First-principles data

We ran r2SCAN on Nb2Ti3(001) surface (No. 139) (21.8 Å slab) and found that its surface energy σ is 1.72 J/m². We ran PBEsol on AlC2Cr4Ge(11-20) surface (No. 187) (5.7 Å slab) and found that its work function Φ is 4.24 eV. When I on the Te site (I_Te) in Cu3NbS2Te2 (No. 35) (1 of 8 replaced) is calculated with r2SCAN, the ΔE_sub is 0.97 eV. When undoped O2Ti (anatase, I41/amd) is measured, the band gap is 3.2 eV. We ran HSE06 on Pt on the Ti site (Pt_Ti) in anatase (O2Ti) (1 of 10 replaced) and found that its calculated largest energy gap near the Fermi level is 3.258 eV and its calculated gap between the highest occupied and lowest unoccupied levels is 3.258 eV. We ran r2SCAN on PdAu5In2 (Pbam) and found that its a is 5.863 Å, its unit-cell parameter b is 11.79 Å and its lattice parameter c is 4.150 Å. We ran HISS on CuMg4O5 (No. 139) and found that its largest single-site spin moment (m_max) is 0.819 Bohr magnetons. When Bi2O5Si (No. 36) is calculated with HSE06, the calculated band-gap energy is 4.07 eV. We ran HISS on S on the O site (S_O) (site 1 of 3) in O3Sr2Zn (No. 62) (1 of 24 replaced) and found that its calculated largest energy gap near the Fermi level is 5.022 eV and its calculated gap between the highest occupied and lowest unoccupied levels is 5.022 eV. We ran PBEsol on Sb on the Al site (Sb_Al) in 211 MAX phase AlCNb2 (1 of 8 replaced) (remark: doubtful) and found that its ΔE_sub is 0.37 eV. When LiBi3O4At2 (Amm2) is calculated with HSE06, the electron band mass is 0.33 m0. We ran PBEsol on Sc on the Ti site (Sc_Ti) (site 1 of 2) in C6CrTi3V2 (No. 12) (1 of 6 replaced) and found that its density of states N(E) averaged over approximately EF ± 0.4 eV is 0.423 states/eV per atom, its spin polarization around the Fermi energy is 0.75 % and its net spin magnetic moment per cell is 0.152 Bohr magnetons. We ran PBEsol on CaO8V3 (No. 12) and found that its bulk modulus is 70 GPa. We ran HSE06 on In8Sn3Sr3 (No. 12) and found that its density of states N(E) averaged over approximately EF ± 0.4 eV is 0.329 states/eV per atom. When Co3GaMg2 (No. 166) is calculated with PBEsol, the a is 4.862 Å and the lattice parameter c is 11.85 Å. We ran r²SCAN-L on Pt on the Rh site (Pt_Rh) (site 2 of 2) in As2RhSi3 (No. 1) (1 of 6 replaced) (remark: doubtful: it includes the strain energy of another functional's geometry) and found that its ΔE_sub is 0.27 eV. We ran PBEsol on the neutral O interstitial (O_i) in Cd2HgSe6Zn3 (No. 156) (vs. pure elements, 36 atoms/cell) and found that its ΔEf is -0.25 eV. When Ta2WMn (Pmma) is calculated with HSE06, the bulk modulus is 254 GPa. When Pd5Sn (R32) is calculated with LDA, the density of states N(E) averaged over approximately EF ± 0.4 eV is 0.797 states/eV per atom. We ran r2SCAN on the (010) surface of Cs2TlAs (Amm2) (11.2 Å film) and found that its conduction band minimum below the vacuum level is 1.42 eV. We ran r²SCAN+SOC on Mo on the Ta site (Mo_Ta) in AgHfTa (No. 129) (1 of 8 replaced) and found that its density of states N(E) averaged over approximately EF ± 0.4 eV is 0.765 states/eV per atom. When Nb2CN (Imm2) is calculated with WC, the density of states N(E) averaged over approximately EF ± 0.4 eV is 0.509 states/eV per atom. When CsLi3TaNb3S12 (R-3) is calculated with MACE-MPA-0 (machine-learned potential), the elastic Debye temperature θD is 319.2 K. When a neutral Cu antisite on the Al site (Cu_Al) in AlCuZr (No. 187) (36-site supercell) is calculated with SOGGA, the density of states N(E) averaged over approximately EF ± 0.4 eV is 0.699 states/eV per atom. We ran LDA on the (100) surface of ZnAlNO (Pca21) (13.7 Å film) and found that its VBM depth below vacuum is 5.77 eV. When BrCaI2K(010) surface (No. 11) (9.1 Å slab) is calculated with HSE03, the conduction band minimum below the vacuum level is 2.08 eV. When C3TaTi3 (No. 63) is calculated with MS0 (remark: doubtful: it includes the strain energy of another functional's geometry), the enthalpy of formation is -0.76 eV atom⁻¹. We ran r2SCAN on Ag2CaSi2 (No. 139) and found that its density of states N(E) averaged over approximately EF ± 0.4 eV is 0.278 states/eV per atom. When Ba2La2O12W2Zn (No. 148) is calculated with r2SCAN, the a is 5.697 Å and the lattice parameter c is 27.47 Å. We ran r2SCAN on ordered Cs0.5Rb0.5HBr2 (No. 97) and found that its calculated band-gap energy is 5.17 eV. We ran r2SCAN on Pb3SeTe2(100) surface (No. 59) (8.9 Å slab) and found that its conduction band minimum below the vacuum level is 3.69 eV. We ran SCAN+rVV10 on the (11-20) surface of Rh3Zn2Sb (P-3m1) (6.5 Å film) and found that its calculated band-gap energy is 0.00 eV. When As on the Te site (As_Te) (site 2 of 3) in HgIn4Te3 (No. 13) (1 of 12 replaced) is calculated with HSE06 (remark: doubtful: it includes the strain energy of another functional's geometry), the ΔE_sub is 0.61 eV.